DFT results

Calculations on PbSnTa2S4 in P-3m1 with linear response in PBEsol yield an electron-phonon coupling λ of 0.35.
Calculations on Na7Li2Ca3O4 in P-3m1 with r2SCAN meta-GGA yield a formation energy of -1.5 eV per atom.
With r2SCAN meta-GGA, we obtain for AlB2-type TiB2 in P6/mmm a spin polarisation of the current, negative for the minority spin of 0.0 %.
Calculations on Na3BaCaN in P3m1 with r2SCAN meta-GGA yield a magnetic moment of 0.0 μB per atom.
With HSE06 hybrid DFT, we obtain for Sr2VO4(OH) in P21/c a computed least direct gap of 5.50 eV.
With an independent-particle absorption spectrum (r²SCAN, shifted to HSE06's gap), we obtain for Ba2InAlO5 in P6_3/mmc a birefringence at 589 nm of 0.050, a refractive index at 589 nm of 1.88 and a computed height of the onset of absorption above the band gap of 0.22 eV.
With r²SCAN+rVV10, we obtain for Tl2TeS3 in Pnma a magnetic moment of 0.0 μB per atom.
Calculations on PdCuSn2 in P-3m1 with r2SCAN meta-GGA yield a computed band gap of 0.0 eV.